DFT results

crystal & system & theory & remark & lowest-formation-energy charge state with the Fermi level at the valence band edge of amorphous InGaZn$_4$O$_7$ [e] & q(E$_F$ = E$_{CBM}$), a-InGaZn$_4$O$_7$ [e] \\
\hline
missing O atom with 2 F atoms added, near the boundary of amorphous Al$_2$O$_3$ on amorphous InGaZn$_4$O$_7$ & 1.9 Å deep in a-Al$_2$O$_3$, measured from interface 1 & HISS & one site in one model; shallow levels aren't counted & 2 & 0.00 \\
missing O atom with 2 H atoms added, near the boundary of amorphous HfO$_2$ on amorphous InGaZn$_4$O$_7$ & 1.8 Å deep in a-HfO$_2$, measured from interface 1 & TASK & one site in one model; shallow levels aren't counted; the passivant doesn't stay bonded at the defect & 4 & 2 \\